Calculated properties

DD-r2SCANH with spin-orbit coupling predicts that GaO [I4/mmm, #139] has a difference between the lowest direct and fundamental band gaps (E_dir − E_g) in DD-r2SCANH of 0.00 eV. DD-r2SCANH with spin-orbit coupling gives PbGe2O6 [P-31m, #162] a difference between the lowest direct and fundamental band gaps (E_dir − E_g) in DD-r2SCANH of 0.08 eV. DD-r2SCANH with spin-orbit coupling gives ZnAlON [Pmc21] a difference between the lowest direct and fundamental band gaps (E_dir − E_g) in DD-r2SCANH of 0.44 eV. DD-r2SCANH with spin-orbit coupling predicts that CuZn2GaS4 [I-4, #82] has a difference between the lowest direct and fundamental band gaps (E_dir − E_g) in DD-r2SCANH of 0.00 eV.